| compound | symmetry | method | nearest neighbours (Ni–Ni) [Å] | nearest neighbours (Ni–Sb) [Å] | nearest neighbours (Ni–Sn) [Å] |
|---|---|---|---|---|---|
| Ni4Sn3Sb | Pmm2 | r²SCAN | 2.50 | 2.58 | 2.59 |